Computed values

harmonic transition-state theory on rev-vdW-DF2 run on step Si2H6* → SiH3SiH2* + H* on hfac-precovered Rh(211) (1.7 hfac/nm²), 1.78 nm² cell, hfac: hexafluoroacetylacetonate (remark: this method missed its lab check on clean surfaces' barriers; an adsorbed state may be short-lived; only a state on top of the layer, and a chemisorbed one may have been missed; it may split as it lands; the layer has a lower arrangement that the search missed; the search may have missed a lower arrangement of the layer; the saddle is mainly another motion than the bond's breaking) finished: log10 of the rate constant of the forward reaction in s⁻¹ at 200 °C = 9.4, log10 of the rate constant of the forward reaction in s⁻¹ at 300 °C = 9.6, log10 of the rate constant of the forward reaction in s⁻¹ at 400 °C = 9.8
harmonic transition-state theory on r2SCAN+rVV10//rev-vdW-DF2 run on reaction Ru(EtCp)(dmpd)* → Ru(dmpd)* + (EtCp)* on Ru(10-15) precovered with 1.2 dmpd per nm², 1.69 nm² cell, dmpd: 2,4-dimethylpentadienyl (remark: the same calculation in rev-vdW-DF2 missed its lab check on clean surfaces' barriers; the barrier may be far too high, as the path may not begin at the reactant's lowest pose; may be too fast, as any rise to the separated fragments isn't counted) finished: log10 of the rate constant of the forward reaction in s⁻¹ at 200 °C = 5.3, log10 of the rate constant of the forward reaction in s⁻¹ at 300 °C = 6.7, log10 of the rate constant of the forward reaction in s⁻¹ at 400 °C = 7.6, log₁₀ of the reaction probability per gas-surface collision at 300 °C, without blocking by the layer = 0.0